## amorphous InGaZnO4 with 6.9 OH/nm², reaction O-H* + O-AlEt2* → (O)2AlEt* + C2H6 (later ligand exchange; following O-H* + AlEt3 → O-AlEt2* + C2H6; the grafted Al is bonded to one O and one OH of the surface), periodic surface cell, 1.16 nm²
RPBE//r2SCAN+rVV10 results
remark: not checked against measurements; one patch of a glass that a learned potential made
reaction energy (to the separated products, at the best site found): -0.83 eV

## Ta(CO)2(ads) on TaSi2(10-12) with Si termination
r2SCAN+rVV10//rev-vdW-DF2 results
remark: the same calculation in rev-vdW-DF2 missed its lab check
formation energy (against Ta(s), CH4(g), H2O(g) and H2(g)): 3.25 eV